Computed values

We ran PBEsol+D3(BJ) on trigonal In3Al3P2As4 (P3m1, no. 156) (ε_biax = +0.75% in the (0001) plane) and found that its hole eff. mass (directional harmonic avg.) is 0.161 m_0.
When monoclinic Ag3I2ClBr6 (C2/m, no. 12) is calculated with GGA-PBEsol (remark: doubtful: the gap is so narrow that the bands may be inverted), the hole eff. mass (directional harmonic avg.) is 0.982 m_0.
We ran AM05 on Tl2Al3P3S3 (Pmm2) and found that its hole eff. mass (directional harmonic avg.) is 0.856 m_0.
We ran rVV10 on orthorhombic C6H6N2O2 (Pna2_1, no. 33) (under 2 GPa) (remark: doubtful: two programs disagree under rVV10) and found that its hole eff. mass (directional harmonic avg.) is 4.679 m_0.
We ran rev-vdW-DF2 on trigonal BeSe (P-3m1, no. 164) (using the BeS cell parameters) and found that its hole eff. mass (directional harmonic avg.) is 0.434 m_0.
We ran r2SCAN meta-GGA on alpha-Na2UO4 (shear strain of +4.5% between the [010] and [100] directions) and found that its hole eff. mass (directional harmonic avg.) is 3.345 m_0, its strain energy per atom is 2.617 meV per atom and its shear stress component is 1.347 GPa.
We ran rMGGAC on cubic BeHg3S4 (P-43m, no. 215) (under 0.5 GPa) and found that its hole eff. mass (directional harmonic avg.) is 0.945 m_0 and its median energy of optical excitations is 6.095 eV.
When tetragonal Zr2N2O (I4/mmm, no. 139) is calculated with SCAN+rVV10 (remark: doubtful), the hole eff. mass (directional harmonic avg.) is 0.749 m_0.
When orthorhombic CS2 (Pbcn, no. 60) (under 2 GPa) is calculated with optB88-vdW, the hole eff. mass (directional harmonic avg.) is 0.810 m_0.
When Mg3ZnSTeSe2 (Amm2) is calculated with GGA-PBEsol, the hole eff. mass (directional harmonic avg.) is 0.429 m_0, the Hill-averaged shear modulus GH is 16.83 GPa, the Hill-averaged Young's modulus is 45.24 GPa, the VRH Poisson's ratio is 0.344 and the speed of sound (longitudinal, polycrystalline) is 4.395 km s⁻¹.
When C8H7ClO2Ru (P-1) is calculated with r²SCAN+D3(BJ) (remark: doubtful), the hole eff. mass (directional harmonic avg.) is 8.059 m_0.
We ran r2SCAN meta-GGA on chalcopyrite MgSiP2 (uniaxial strain ε = -0.5% along [100]) and found that its hole eff. mass (directional harmonic avg.) is 0.371 m_0, its median energy of optical excitations is 5.021 eV, its strain energy per atom is 0.133 meV per atom and its longitudinal stress in uniaxial tension (+) or compression (−) is -0.400 GPa.